According to r²SCAN+SOC, Pd2In (space group No. 12) has an electronic density of states near the Fermi level (within about 0.2 eV) of 0.281 states/eV per atom.
At the r²SCAN+D3(BJ) level, AuS (space group Fm-3m) shows an electronic density of states near the Fermi level (within about 0.2 eV) of 0.428 states/eV per atom and an average Fermi velocity of 10.37 10⁵ m/s.
According to TPSS, Ru9Co (space group No. 187) has an electronic density of states near the Fermi level (within about 0.2 eV) of 0.879 states/eV per atom, a spin polarisation of the electronic states near the Fermi level of -5.25 % and a highest spin moment of any atom of 1.350 μ_B.
At the r²SCAN level, SrCrO2 (space group No. 123) (remark: not the ground state) shows an electronic density of states near the Fermi level (within about 0.2 eV) of 0.220 states/eV per atom, an average Fermi velocity of 1.438 10⁵ m/s, a spin polarisation of the electronic states near the Fermi level of 83.46 % and a highest spin moment of any atom of 3.507 μ_B.
At the r²SCAN level, BaSr2Li4 (space group No. 71) shows an electronic density of states near the Fermi level (within about 0.2 eV) of 0.767 states/eV per atom.
According to GGA-PBEsol, SmB5C (space group P4mm) (+1% biaxial strain in the (001) plane, other dimensions held) has an electronic density of states near the Fermi level (within about 0.2 eV) of 1.433 states/eV per atom, a spin polarisation of the electronic states near the Fermi level of 91.40 %, a highest spin moment of any atom of 5.510 μ_B, an energy difference ΔE with respect to the unstrained lattice of 2.742 meV atom⁻¹ and a half-trace of the in-plane stress tensor (compression negative) of 4.683 GPa.
At the GGA-PBEsol level, Mn6CAs2 (space group P-31m) (at 10 GPa) shows an electronic density of states near the Fermi level (within about 0.2 eV) of 1.189 states/eV per atom, a spin polarisation of the electronic states near the Fermi level of 2.28 %, an isotropic shear modulus μ (Hill approximation) of 58.87 GPa, a polycrystalline Young's modulus (Hill) of 164.1 GPa, a single-crystal elastic constant C11 of 357.0 GPa and a single-crystal elastic constant C12 of 198.8 GPa.
At the HSE03 level, elemental silicon-V shows an electronic density of states near the Fermi level (within about 0.2 eV) of 0.331 states/eV per atom and an average Fermi velocity of 15.96 10⁵ m/s.
According to r²SCAN+rVV10, Zr3S2Te4 (space group No. 156) has an electronic density of states near the Fermi level (within about 0.2 eV) of 0.148 states/eV per atom.
According to r²SCAN, WNb4 (space group No. 12) has an electronic density of states near the Fermi level (within about 0.2 eV) of 1.128 states/eV per atom.
At the GGA-PBEsol level, IrCo2Cu2Al (space group Imm2) (at 6 GPa) shows an electronic density of states near the Fermi level (within about 0.2 eV) of 1.041 states/eV per atom, a spin polarisation of the electronic states near the Fermi level of -46.28 % and a highest spin moment of any atom of 1.175 μ_B.
According to r²SCAN, CoPdNi5 (space group No. 44) has an electronic density of states near the Fermi level (within about 0.2 eV) of 1.071 states/eV per atom, a spin polarisation of the electronic states near the Fermi level of -74.83 % and a highest spin moment of any atom of 2.024 μ_B.
According to HSE, Ta2W2Co (space group No. 139) (remark: not the ground state) has an electronic density of states near the Fermi level (within about 0.2 eV) of 0.352 states/eV per atom, a spin polarisation of the electronic states near the Fermi level of 45.24 %, an isotropic shear modulus μ (Hill approximation) of 118.3 GPa, a polycrystalline Young's modulus (Hill) of 306.4 GPa, a single-crystal elastic constant C11 of 419.7 GPa and a single-crystal elastic constant C12 of 177.6 GPa.
At the AM05 level, EuGe2-type barium silicide (-1.6% uniaxial deformation along [11-20]) shows an electronic density of states near the Fermi level (within about 0.2 eV) of 0.331 states/eV per atom and an average Fermi velocity of 5.738 10⁵ m/s.
At the r²SCAN level, CoNiAl2 (space group Fm-3m) (on the lattice of NiAgAl2) shows an electronic density of states near the Fermi level (within about 0.2 eV) of 0.259 states/eV per atom, an average Fermi velocity of 7.967 10⁵ m/s, a spin polarisation of the electronic states near the Fermi level of 18.82 % and a highest spin moment of any atom of 1.366 μ_B.
According to LDA, PdAu6In2 (space group No. 12) has an electronic density of states near the Fermi level (within about 0.2 eV) of 0.284 states/eV per atom.
At the WC level, Au5In2Sn2 (space group No. 164) (0.5 GPa) (remark: doubtful) shows an electronic density of states near the Fermi level (within about 0.2 eV) of 0.335 states/eV per atom.
At the SCAN+rVV10 level, MgPtGa (space group No. 107) shows an electronic density of states near the Fermi level (within about 0.2 eV) of 0.262 states/eV per atom and an average Fermi velocity of 8.752 10⁵ m/s.
At the HISS level, Hf5Mo2 (space group I4/mmm) (on the lattice of Ti5Mo2) shows an electronic density of states near the Fermi level (within about 0.2 eV) of 0.879 states/eV per atom.
At the LDA level, LaRuPbSi (space group No. 11) shows an electronic density of states near the Fermi level (within about 0.2 eV) of 0.430 states/eV per atom.
According to r²SCAN, HgSn4Se5 (space group No. 166) has an electronic density of states near the Fermi level (within about 0.2 eV) of 0.090 states/eV per atom.
At the mBEEF level, Nb2Co7 (space group No. 12) (15 GPa) shows an electronic density of states near the Fermi level (within about 0.2 eV) of 1.031 states/eV per atom, a spin polarisation of the electronic states near the Fermi level of -48.95 % and a highest spin moment of any atom of 1.285 μ_B.
At the LDA level, InAlPSb (space group P21/m) shows an electronic density of states near the Fermi level (within about 0.2 eV) of 0.302 states/eV per atom.
According to HISS+SOC, ZrPdSi (space group No. 189) has an electronic density of states near the Fermi level (within about 0.2 eV) of 0.282 states/eV per atom.